DFT results

electron-impact fragmentation of AlH(NCO) gas into the cation Al(NCO)⁺ and the atomic anion H⁻ by PBE0-D3(BJ)//ωB97X-D3(BJ) (remark: not checked against measurements) => thermodynamic energy threshold E_thr at 0 K 10.05 eV
hydroxylated anatase TiO2(001), with 4.7 terminal OH per nm², O atom (in C9H21O6Ti; bonded to C and O; accepting an H bond from O) of the adsorbed product of the step O-Ti(OiPr)3* + O3 → O-Ti(OiPr)2(OCMe2-OOOH)* (earlier: Ti(OiPr)4 binds at O-H and loses OiPr as iPrOH), coverage 0.78 per nm² by r2SCAN on r2SCAN+rVV10 geometries (remark: the real surface's full reconstruction is left out; the product may have lower forms) => Bader effective charge of oxygen in the ground state -0.64 e, Bader atomic charge q(O) in the core-hole final state, hole charge counted -0.40 e, adsorbate's uptake of Bader electrons in response to core ionisation (overstates the charge transfer) 0.14
am-InGaZnO4 with a surface OH concentration of 6.9 per nm², surface In atom (bonded to 5 O; 1.4 Å below the surface's top heavy atom) by HSE06 ΔSCF on r2SCAN+rVV10 geometries (remark: its lab check passed, but had no case like this; one small patch, and a learned potential made the glass; the surface is metastable, as it has a lower form; its calibration, in a metal, may not carry over) => In 3d5/2 photoelectron peak position on a vacuum-referenced binding-energy scale calibrated with one experimental line 449.78 eV
Si(CH3)3* → Si(CH3)2* + CH3* on Ir(111) by RPBE//rev-vdW-DF2 => activation barrier relative to the adsorbed reactant 0.45 eV
reaction of H3PO4 with SiF3–OGe(OH)3 (model compound for oxidized SiGe) that cleaves the Si–O linkage in aqueous solution, 3 further explicit waters, etchant at 1 mol/L, associative path by ωB97M-V/C-PCM//B3LYP-D4 (remark: this method missed its lab check; the change with temperature is unreliable) => lg(k/s⁻¹) per bond from Eyring theory at 80 °C and c(etchant) = 1 mol/L 4.6, lg(k/s⁻¹) per bond from Eyring theory at 160 °C and c(etchant) = 1 mol/L 3.8
the aqueous cleavage of the Si-Si bond of SiH(SiH3)F-SiH3 (a cluster model of silicon) by water, 3 further explicit waters, in pure water, associative path by PBE0-D3(BJ)/SMD//B3LYP-D4 (remark: this method missed its lab check; the change with temperature is unreliable) => log10(k_Eyring/s⁻¹) per bond at 80 °C in pure water -1.6, log10(k_Eyring/s⁻¹) per bond at 160 °C in pure water -0.3
α-cristobalite SiO2(101) with 4.9 single silanols per nm², gain peak (mostly the O-H stretch of weakly hydrogen-bonded OH bonded to Si) in the infrared difference spectrum (after less before, reacting groups only, field normal to the surface, 20 cm-1 line width) of the step O-HfCl3* + N2H4 → O-HfCl2(NHNH2)* + HCl (earlier: HfCl4 binds at O-H and loses Cl as HCl), 1.6 nm² cell by r2SCAN+rVV10 (remark: such values missed their lab check in r2SCAN+rVV10; the product may have lower forms) => harmonic frequency 3738 cm-1
fragmentation of Cu(111)-bound SiN(C(CH3)(NCH3))(CH3) into adsorbed atomic silicon and adsorbed N,N'-dimethylacetamidinate (Me-amd), Me-amd: N,N'-dimethylacetamidinate by harmonic transition-state theory on optB88-vdW//rev-vdW-DF2 (remark: the same calculation in rev-vdW-DF2 missed its lab check on barriers) => 200 °C forward rate constant, log10(k/s⁻¹) 6.6, 300 °C forward rate constant, log10(k/s⁻¹) 7.6, 400 °C forward rate constant, log10(k/s⁻¹) 8.3, log10 of the reverse reaction rate per site in s⁻¹ at unit coverages and 300 °C 11.4
the aqueous cleavage of the Si-N bond of Si(NH2)2F-NHSiH3 (a cluster model of silicon nitride) by acid hydrolysis with H3O⁺, 2 further explicit waters, etchant at 1 mol/L, associative path by PBE0-D3(BJ)/SMD//B3LYP-D4 (remark: this method missed its lab check; the change with temperature is unreliable; probably overstates the barrier, as another protonated group would leave first; another path, with a much lower barrier, may be taken instead; ωB97M-V's Si-N barriers are far below those from measured etch rates) => lg(k/s⁻¹) per bond from Eyring theory at 80 °C and c(etchant) = 1 mol/L 6.5, lg(k/s⁻¹) per bond from Eyring theory at 160 °C and c(etchant) = 1 mol/L 7.4
gaseous GaH2(NHMe)⁻, doublet, anion of: dihydrido(methylamido)gallium by ωB97X-D3(BJ) (remark: the ion is at best metastable) => Hirshfeld charge of the gallium atom -0.15 e, Hirshfeld charge of each terminal hydrogen attached directly to the central gallium -0.22 e, Hirshfeld charge on the methylamido ligand -0.42 e, Hirshfeld spin population ρ_spin(Ga) 0.77, Hirshfeld spin population on each terminal H atom bonded to the central Ga 0.06, Hirshfeld spin population on the methylamido ligand 0.12
Sc-doped layered hexagonal GaN (8.33% of cation sites, layers held flat), clamped to the wurtzite phase's (0001) plane at +1% biaxial strain, one quasi-random Ga44Sc4N48 cell by PBEsol (remark: not checked against measurements) => unit-cell edge length a 3.242 Å, cell parameter c 4.921 Å
wurtzite CdSe, arsenic atom occupying a cadmium lattice site by r2SCAN+rVV10 with HSE06 band edges (remark: a further charge may be stable) => lowest value of q among the stable charge states 0.00 e